Task: estimate the LDA result for zinc-blende ZnSe (F-43m).
Answer: electron effective mass 0.09 m_e
Measurements on ZnSe (F-43m) find an electron mass of 0.16 m_e (cubic).

Task: estimate the PBE+D3(BJ) result for perovskite potassium magnesium hydride (under uniaxial strain of -1.5% in the [111] direction).
Answer: electron effective mass 0.36 m_e

Task: estimate the PBEsol result for rocksalt sodium iodide (at p = 2 GPa).
Answer: electron effective mass 0.25 m_e

Task: estimate the LDA result for BeZnS2 (P3m1) (remark: doubtful).
Answer: electron effective mass 0.42 m_e

Q: What does PBE+D3 give for 2H-stannic sulfide (under biaxial strain of +0.5% in the (0001) plane)?
A: The electron effective mass is 0.43 m_e.

Task: estimate the r²SCAN+D4 result for muriate of potash.
Answer: electron effective mass 0.45 m_e
In the lab, it shows an electron mass of 0.92 m_e (polaron, cyclotron resonance).

Task: estimate the GLLB-SC result for cubic boron monoarsenide (F-43m) (at p = 5 GPa).
Answer: electron effective mass 0.29 m_e

Task: estimate the GLLB-SC result for GaAlN2 (R3m) (at p = 1.5 GPa).
Answer: electron effective mass 0.25 m_e

Task: estimate the PBEsol result for MgZnO2 (P-4m2) (under biaxial strain of +1.6% in the (100) plane).
Answer: electron effective mass 0.26 m_e

Task: estimate the PBE result for aluminium arsenide (under uniaxial strain of -3% in the [111] direction, other dimensions fixed).
Answer: electron effective mass 0.32 m_e
Measurements on unstrained AlAs (zincblende, F-43m) find an electron mass of 0.35 m_e (300 K).

Q: What does PBE give for ScInN2 (P-4m2)?
A: The electron effective mass is 0.28 m_e.

Q: What does GLLB-SC give for InAl2BN4 (P-42m) (under uniaxial strain of +2% in the [001] direction)?
A: The electron effective mass is 0.28 m_e.

Q: What does LDA (VWN) give for hexagonal lanthanum oxysulphide (P-3m1) (at p = 16 GPa) (remark: doubtful)?
A: The electron effective mass is 0.90 m_e.

Q: What does r²SCAN+rVV10 give for half-Heusler LiMgAs?
A: The electron effective mass is 0.30 m_e.

Q: What does PBEsol give for rocksalt sodium fluoride (at p = 1.5 GPa)?
A: The electron effective mass is 0.55 m_e.

Q: What does RPBE give for A-type yttrium sesquioxide?
A: The electron effective mass is 0.81 m_e.